At the r2SCAN meta-GGA level, orthorhombic Sc<sub>3</sub>OsC<sub>4</sub> (Immm) shows a color coordinate L* of 73, an a* of 0.00, a CIELAB yellow-blue coordinate b* of 3 and a chroma (C*<sub>ab</sub>) of 3. At the r2SCAN meta-GGA level, orthorhombic LaNbN<sub>2</sub> (Pnma) shows a color coordinate L* of 70, an a* of -6, a CIELAB yellow-blue coordinate b* of 12 and a chroma (C*<sub>ab</sub>) of 13. According to r2SCAN meta-GGA, cubic TiMnRhIr (F-43m) has a color coordinate L* of 79, an a* of -4, a CIELAB yellow-blue coordinate b* of -2 and a chroma (C*<sub>ab</sub>) of 5. At the r2SCAN meta-GGA level, MoMnCo2 (Fm-3m) shows a color coordinate L* of 82, an a* of 4, a CIELAB yellow-blue coordinate b* of -4 and a chroma (C*<sub>ab</sub>) of 6. According to r2SCAN meta-GGA, monoclinic CaLaPd (P2<sub>1</sub>/c) has a color coordinate L* of 76, an a* of 3, a CIELAB yellow-blue coordinate b* of 5 and a chroma (C*<sub>ab</sub>) of 6. According to r2SCAN meta-GGA, tetragonal TiCo<sub>6</sub>Al (P4/mmm) has a color coordinate L* of 83, an a* of 1, a CIELAB yellow-blue coordinate b* of 5 and a chroma (C*<sub>ab</sub>) of 5. At the r2SCAN meta-GGA level, orthorhombic Mg<sub>6</sub>PtIn<sub>3</sub> (Pnnm) shows a color coordinate L* of 90, an a* of 1, a CIELAB yellow-blue coordinate b* of 1 and a chroma (C*<sub>ab</sub>) of 2. According to r2SCAN meta-GGA, TmCo4B (P6/mmm) has a color coordinate L* of 81, an a* of 1, a CIELAB yellow-blue coordinate b* of 5 and a chroma (C*<sub>ab</sub>) of 5. At the r2SCAN meta-GGA level, orthorhombic TiNbMo<sub>6</sub> (Amm2) shows a color coordinate L* of 82, an a* of -1, a CIELAB yellow-blue coordinate b* of 1 and a chroma (C*<sub>ab</sub>) of 2. According to r2SCAN meta-GGA, cubic Hf<sub>2</sub>CoIr (Fm-3m) has a color coordinate L* of 77, an a* of 1, a CIELAB yellow-blue coordinate b* of 12 and a chroma (C*<sub>ab</sub>) of 12. According to r2SCAN meta-GGA, hexagonal Mg<sub>3</sub>PdGa<sub>3</sub>Si<sub>2</sub> (P-62m) has a color coordinate L* of 81, an a* of 4, a CIELAB yellow-blue coordinate b* of -1 and a chroma (C*<sub>ab</sub>) of 4. According to r2SCAN meta-GGA, orthorhombic Sr<sub>3</sub>Zn<sub>3</sub>Si<sub>2</sub> (Cmcm) has a color coordinate L* of 75, an a* of -1, a CIELAB yellow-blue coordinate b* of 6 and a chroma (C*<sub>ab</sub>) of 6. According to r2SCAN meta-GGA, orthorhombic Ca<sub>2</sub>RhGe (Amm2) has a color coordinate L* of 80, an a* of -1, a CIELAB yellow-blue coordinate b* of 5 and a chroma (C*<sub>ab</sub>) of 5. According to r2SCAN meta-GGA, La4CoPt (C2/c) has a color coordinate L* of 77, an a* of -1, a CIELAB yellow-blue coordinate b* of 3 and a chroma (C*<sub>ab</sub>) of 3. At the r2SCAN meta-GGA level, hexagonal Zr<sub>3</sub>IrPt<sub>2</sub>Al<sub>3</sub> (P-62m) shows a color coordinate L* of 76, an a* of 0.00, a CIELAB yellow-blue coordinate b* of 4 and a chroma (C*<sub>ab</sub>) of 4. According to r2SCAN meta-GGA, tetragonal Ca<sub>2</sub>PdZn<sub>3</sub>Al<sub>4</sub> (P-4m2) has a color coordinate L* of 80, an a* of 2, a CIELAB yellow-blue coordinate b* of 2 and a chroma (C*<sub>ab</sub>) of 3. According to r2SCAN meta-GGA, tetragonal Rh<sub>3</sub>PtZn<sub>4</sub> (P4/mmm) has a color coordinate L* of 78, an a* of -1, a CIELAB yellow-blue coordinate b* of 1 and a chroma (C*<sub>ab</sub>) of 2. At the r2SCAN meta-GGA level, cubic Ca<sub>3</sub>Rh<sub>4</sub>Si<sub>4</sub> (I-43m) shows a color coordinate L* of 71, an a* of -2, a CIELAB yellow-blue coordinate b* of 0.00 and a chroma (C*<sub>ab</sub>) of 2. According to r2SCAN meta-GGA, MgRuSn (Imma) has a color coordinate L* of 70, an a* of -3, a CIELAB yellow-blue coordinate b* of 6 and a chroma (C*<sub>ab</sub>) of 6. At the r2SCAN meta-GGA level, orthorhombic Y<sub>3</sub>Zn<sub>3</sub>Ga<sub>2</sub> (Cmcm) shows a color coordinate L* of 77, an a* of 2, a CIELAB yellow-blue coordinate b* of 7 and a chroma (C*<sub>ab</sub>) of 7. At the r2SCAN meta-GGA level, TiPdIn2 (P4/mmm) shows a color coordinate L* of 72, an a* of 1, a CIELAB yellow-blue coordinate b* of 0.00 and a chroma (C*<sub>ab</sub>) of 1. At the r2SCAN meta-GGA level, monoclinic Sc<sub>3</sub>Ag<sub>4</sub>Ga<sub>2</sub> (C2/m) shows a color coordinate L* of 77, an a* of 1, a CIELAB yellow-blue coordinate b* of 7 and a chroma (C*<sub>ab</sub>) of 7. According to r2SCAN meta-GGA, tetragonal HfNi<sub>6</sub>Ga (P4/mmm) has a color coordinate L* of 84, an a* of 1, a CIELAB yellow-blue coordinate b* of 6 and a chroma (C*<sub>ab</sub>) of 6. According to r2SCAN meta-GGA, hexagonal AlZr<sub>3</sub>N<sub>2</sub> (P6<sub>3</sub>/mmc) has a color coordinate L* of 83, an a* of 1, a CIELAB yellow-blue coordinate b* of 8 and a chroma (C*<sub>ab</sub>) of 8. According to r2SCAN meta-GGA, tetragonal ScAsSe (I4/mmm) has a color coordinate L* of 74, an a* of -4, a CIELAB yellow-blue coordinate b* of 3 and a chroma (C*<sub>ab</sub>) of 5. At the r2SCAN meta-GGA level, orthorhombic La<sub>2</sub>PtCu (Pmc2<sub>1</sub>) shows a color coordinate L* of 76, an a* of -2, a CIELAB yellow-blue coordinate b* of 12 and a chroma (C*<sub>ab</sub>) of 12. At the r2SCAN meta-GGA level, cubic NbMn<sub>4</sub>Ru (F-43m) shows a color coordinate L* of 83, an a* of 0.00, a CIELAB yellow-blue coordinate b* of 2 and a chroma (C*<sub>ab</sub>) of 2. According to r2SCAN meta-GGA, tetragonal Y<sub>2</sub>Ni<sub>3</sub>PdGe<sub>4</sub> (P-4m2) has a color coordinate L* of 74, an a* of 4, a CIELAB yellow-blue coordinate b* of 5 and a chroma (C*<sub>ab</sub>) of 6. At the r2SCAN meta-GGA level, cubic ScMgCo<sub>4</sub> (F-43m) shows a color coordinate L* of 82, an a* of 5, a CIELAB yellow-blue coordinate b* of 3 and a chroma (C*<sub>ab</sub>) of 6. According to r2SCAN meta-GGA, hexagonal Ti<sub>6</sub>ZnSb<sub>2</sub> (P-62m) has a color coordinate L* of 76, an a* of 4, a CIELAB yellow-blue coordinate b* of 0.00 and a chroma (C*<sub>ab</sub>) of 4. According to r2SCAN meta-GGA, Au6Al2Sn (C2/m) has a color coordinate L* of 87, an a* of 2, a CIELAB yellow-blue coordinate b* of 3 and a chroma (C*<sub>ab</sub>) of 4. According to r2SCAN meta-GGA, orthorhombic YPd<sub>6</sub>Zn<sub>5</sub> (Cmmm) has a color coordinate L* of 77, an a* of 4, a CIELAB yellow-blue coordinate b* of 4 and a chroma (C*<sub>ab</sub>) of 6.